| Formula | Space group | System | Theory | Remark | Result |
|---|---|---|---|---|---|
| alpha-Al2O3 | R-3c | Cl on O's site next to Zr on Al's site, charge 0, spin 1, about C1 symmetry, nucleus: Cl with 3 Al at 2.11 to 2.26 Å and 1 Zr at 2.35 Å, part of the defect, 2.35 Å from the atom with the most spin | DD-PBE0 on HSE06 geometries | the ground state is unsure | ³⁵Cl nuclear quadrupole coupling constant e²qQ/h 16.7 MHz; N↑ − N↓ in the atom's Voronoi cell 0.125 electrons |
| interstitial Ru in amorphous As$_2$Se$_3$ | - | charge +2, Fermi level at the gap centre, ⟨lowest-energy site⟩ averaged over the simulation cells | PBEsol on r2SCAN geometries | not checked against measurements; a learned potential made the glass; the guest binds to a flaw of the glass in some cells | heat of solution relative to bulk Ru 0.42 eV; solution energy relative to an isolated Ru atom -7.35 eV |
| GaN | - | complex formed by a native Ga interstitial and substitutional P on the N site, spin magnetic moments of 0 and 1 μB in charge states +3 and +2, respectively, metastable in charge state +2 | r2SCAN | one charge is never the lowest (negative U); such barriers missed their lab check, and real ones can be far lower | classical barrier for hole capture at charge state +2 (configuration-coordinate diagram) 0.37 eV |
| tetragonal (P42/nmc) HfO2 with uncompensated vacancies on 3.12% of the O sites | - | clamped to the polar phase's (001) plane at -2% biaxial strain, in its own lowest orientation, Hf32O62 cell | r2SCAN+rVV10 | this method missed its lab check | energy referenced to the polar Pca21 film 66.4 meV per formula unit |
| Mo diffusing along the Ir(111)/TiN(111) CSL interface (Ti termination) | - | 16:13 lattice match, 13.9° rotation, strains of 0.8% and 0.8% in TiN | RPBE | the same calculation in r2SCAN missed its lab check; an idealized interface; metastable, as the host can rebuild around the defect | E$_{seg}$ relative to the most stable bulk Ir site (negative = bound) 0.19 eV |
| β-Si$_3$N$_4$(0001) with 6.0 NH$_2$ and 6.0 NH per nm², after adding 5.3 HCl per nm² | - | one impact of a neutral 50 eV Ar atom, polar angle 0°, aim 0.1 Å from highest Si, trajectory clearing an H at 4.1 Å above the top by 1.22 Å and an H at 3.1 Å above the top by 0.33 Å, T$_{slab}$ = 0 K | r2SCAN+rVV10 on r2SCAN geometries | not checked against measurements; a longer run might end differently; one trajectory, not a mean | ΔE$_{final}$ of the relaxed Ar-holding slab and everything that left it, at rest, relative to the untouched slab plus free Ar 1.25 eV |
| clean MgO(100) | - | surface Mg atom (bonded to 3 O, and to C of the adsorbate; 0.5 Å above the adsorbate-free surface's top heavy atom) beside the adsorbed product of the step AlMe3 → AlMe2* + Me*, adsorbed at an areal density of 0.71/nm² | r2SCAN ΔSCF on r2SCAN+rVV10 geometries | its lab check passed, but had no case like this; its calibration, in a metal, may not carry over; the product may have lower forms | Mg 2p3/2 binding energy (referenced to the vacuum level of the adsorbate-free surface, calibrated to one measured line) 53.00 eV |
| tetragonal ordered Mg$_{0.5}$Zn$_{0.5}$Se | P-4m2, #115 | Ti interstitial, atomically ordered alloy | HSE06 | a lower state may be missing; a further charge may be stable; this method missed its lab check | lowest charge state that is stable 0.00 e |
| Ga vacancy near the interface of an Al$_2$SiO$_5$ layer on a GaN(0001) substrate | - | 1.5 Å inside GaN from its N-polar (000-1) interface with Al$_2$SiO$_5$ (interface 2), bonded to 4 N | HSE06 | one site in one model; the defect moves or rebonds away from this site; this method missed its lab check | U_eff (q = +1) 0.44 eV; U_eff (q = 0) -0.84 eV |
| ZrN | Fm-3m | free-standing 3.04 nm thick (111) film, 23 atomic layers, both faces Zr-terminated, 300 K, current along [1-21] | PBEsol on rescaled r2SCAN geometries | not checked against measurements; functionals differ widely on its moments; another spin state competes | ballistic electrical conductance per unit width with a rigid -0.2 eV shift of the Fermi level 25.5 G₀/nm; ballistic electrical conductance per unit width with a rigid -0.1 eV shift of the Fermi level 26.2 G₀/nm; ballistic electrical conductance per unit width with a rigid +0.1 eV shift of the Fermi level 26.8 G₀/nm; ballistic electrical conductance per unit width with a rigid +0.2 eV shift of the Fermi level 29.1 G₀/nm |
| the aqueous cleavage of the Si-O bond of Si(OH)2F-OSiH3 (a cluster model of SiO2) by water | - | 2 further explicit waters, in pure water, associative path | PBE0-D3(BJ)/SMD//B3LYP-D4 | this method missed its lab check | Gibbs free energy of association of the separated reactants into the reactant complex at 25 °C 3.1 kJ mol⁻¹; Gibbs free energy change at 25 °C from the separated reactants to transition state 1 (Si-O bond-forming step) 40.7 kJ mol⁻¹; free-energy difference at 25 °C (first intermediate, an adduct, minus separated reactants) 35.8 kJ mol⁻¹; ΔG(IM2) relative to isolated reactants (adduct, T = 25 °C) 58.3 kJ mol⁻¹; Gibbs energy ΔG at 25 °C of the third intermediate (an adduct) referenced to infinitely separated reactants 49.7 kJ mol⁻¹; TS4 Gibbs energy ΔG referenced to the separate reactants at 25 °C (Si–O bond rupture) 52.1 kJ mol⁻¹ |
| Sr/Ta co-substituted Pca2₁ HfO$_2$ (Sr on 6.25% of cation sites, Ta on 12.5% of cation sites) | - | zero stress, single Hf$_{26}$Ta$_4$Sr$_2$O$_{64}$ SQS, homogeneous polarization switching via the tetragonal phase | r2SCAN+rVV10 | - | transition-state volume per cation 33.62 Å³; calculated band gap (at the transition state) 4.10 eV |